Crystal & Symmetry & Case & Functional & Work function [eV] \\
\hline
YCu$_{4}$P$_{2}$(001) & P4$_{2}$/mnm & 9.4 Å film & PBEsol & 4.14 \\